Calculated properties

When CuAlGeS₄ [Imma, orthorhombic] is calculated with r2SCAN, the formation energy from the elements is -0.7 eV/atom.
We ran HSE06 on CsPbF3 [R3c] and found that its formation energy from the elements is -2.6 eV/atom.
We ran r2SCAN on Mn₆FeAlSi₂ [I4/m, tetragonal] and found that its formation energy from the elements is -0.2 eV/atom.
When RhZrTe [F4̄3m, cubic] is calculated with PBE, the formation energy from the elements is -0.6 eV/atom.
When CsTlLuF5 [P-1] is calculated with PBE, the formation energy from the elements is -3.1 eV/atom.
When Ba₂Pd₄GaSn [P2₁/m, monoclinic] is calculated with r2SCAN+rVV10, the formation energy from the elements is -0.7 eV/atom.
We ran r2SCAN on YIrB [I4₁md, tetragonal] and found that its formation energy from the elements is -0.7 eV/atom.
When Nb₃GeN [Cmcm, orthorhombic] is calculated with r2SCAN, the formation energy from the elements is -0.8 eV/atom.
When BaSiO₂(OH)₂ [Fdd2, orthorhombic] is calculated with PBE, the formation energy from the elements is -2.2 eV/atom.
When NiMn₂TiO₆ [R3, rhombohedral] is calculated with r2SCAN+rVV10, the formation energy from the elements is -2.3 eV/atom.
When ReC [Fm-3m] (no spin) is calculated with r2SCAN, the formation energy from the elements is 0.9 eV/atom.
We ran r2SCAN on SrTeO₃ [R3m, rhombohedral] and found that its formation energy from the elements is -1.9 eV/atom.
We ran PBE on CsAg [P4₂/nnm, tetragonal] and found that its formation energy from the elements is 0.2 eV/atom.
When MgSeO4 [Cmcm] (no spin) is calculated with r2SCAN, the formation energy from the elements is -1.6 eV/atom. Measurements on MgSeO4 (phase not stated) find a formation enthalpy of -971.32 kJ/mol (powder, 298.15 K, solution calorimetry).
We ran r2SCAN on Mg3Rh [C2/m] and found that its formation energy from the elements is -0.3 eV/atom.
When TlSnF₃ [Cc, monoclinic] is calculated with r2SCAN+rVV10, the formation energy from the elements is -2.2 eV/atom.